DFT results

S substituting for Cu at the metastable form of the coincidence interface of Al-terminated θ-CuAl2(001) with Ta-terminated WC-type TaN(0001), substituting for Cu 3.2 Å from the interface plane, one solute atom per 1.08 nm², matched at 3:15 surface cells, rotated by 15°, TaN strained by 0.1% and -3.7% / r²SCAN (remark: not checked against measurements; an idealized interface, with no sites tried inside the TaN; the clean interface may be only metastable; the solute relaxes over 1 Å off that site) / segregation energy from its most stable form, off the lattice sites beside an empty Cu site, in bulk CuAl2 (negative if bound): -1.45 eV